Calculated properties

crystal  symmetry  system  method  remark  result
a-InGaZnO (In:Ga:Zn = 3:1:2)  -  In atom (neighbours O at 2.14, 2.23, 2.24, 2.24 and 2.42 Å; H at 1.81 Å; nearest metal Zn at 3.01 Å; 1.8 Å from the defect) at an O vacancy with one H 2.1 Å away (charge -1; as H on metal; the missing O was bonded to 3 In; the metals nearest to the vacant site are In at 1.8 Å, In at 2.1 Å, In at 2.5 Å, In at 3.7 Å and In at 3.7 Å)  r²SCAN  not checked against measurements; a learned potential made the glass; the structure isn't a minimum in HSE06; it may ionize in a larger cell; metals trap two of the electrons, and in HSE06 such forms are almost never as stable as charge +1; without the cell's charged background, about 0.2 eV higher per unit of positive charge; with the core hole its sign may differ  In 1s binding energy shift in the initial-state approximation, relative to the In mean in the pristine film 0.04 eV; initial-state chemical shift of the In 1s XPS binding energy from the same atom's defect-free value 0.13 eV
the gas-phase dissociative ionization e⁻ + Hf(iPr)(NMe2)3 → Hf(iPr)(NMe2)2 + NMe2⁺ (rearranged) + 2 e⁻  -  -  ωB97M-V//ωB97X-D3(BJ)  not checked against measurements  thermodynamic threshold (T = 0 K) 10.08 eV
corundum (Al2O3)  -  Rh interstitial defect (Rh_i), charge 0, spin 1/2, about C1 symmetry, nucleus: O with 3 Al at 1.82 to 1.93 Å and 1 Rh at 2.03 Å, 2.03 Å from the atom with the most spin  DD-PBE0 on HSE06 geometries  -  ¹⁷O isotropic hyperfine coupling constant -32.1 MHz; anisotropic part b of the ¹⁷O hyperfine interaction (A∥ = a_iso + 2b) -9.53 MHz; C_Q(¹⁷O) -2.70 MHz; atomic spin population (Voronoi partitioning) 0.048 electrons
zinc-blende GaAs  F-43m  substitutional Zn on the Ga site neighboring substitutional B on the Ga site (Zn_Ga–B_Ga), net charge -1 e  r²SCAN  such values missed their lab check, which had only other elements; one k-point can split like atoms by about 0.3 eV  initial-state Ga 2p core-level shift (CLS) in binding energy vs. pristine bulk, mean over 4 atoms 3.4 Å from the defect centre -0.22 eV; Ga 2p XPS binding energy shift from the pristine host (initial-state approximation, one atom 4.4 Å away from the defect center) -0.13 eV; initial-state Ga 2p core-level shift (CLS) in binding energy vs. pristine bulk, mean over 2 atoms 4.5 Å from the defect centre -0.30 eV; initial-state Ga 2p core-level shift (CLS) in binding energy vs. pristine bulk, mean over 2 atoms 5.2 Å from the defect centre -0.10 eV; initial-state Ga 2p core-level shift (CLS) in binding energy vs. pristine bulk, mean over 2 atoms 5.3 Å from the defect centre -0.29 eV